Task: estimate the GGA-PBEsol result for WHfO4 (space group Imm2).
Answer: bulk elastic modulus 135 GPa

Task: estimate the HSE result for BaPdAsO6 (space group P312).
Answer: bulk elastic modulus 109 GPa

Q: What does GGA-PBEsol give for In2Se5 (space group I4/m)?
A: The bulk elastic modulus is 24 GPa.

Task: estimate the GGA-PBEsol result for ZnSbO2I (space group P21/m).
Answer: bulk elastic modulus 41 GPa

Q: What does PET-OMat-S (machine-learned potential) give for VNb2Pt (space group P42/mmc)?
A: The bulk elastic modulus is 205 GPa.

Task: estimate the GGA-PBEsol result for GaAsSSe3 (space group P1).
Answer: bulk elastic modulus 20 GPa

Task: estimate the SG4 result for Nb6RhPt (space group Pm-3).
Answer: bulk elastic modulus 222 GPa

Q: What does GGA-PBEsol give for RhAsTe (space group Pmn21)?
A: The bulk elastic modulus is 131 GPa.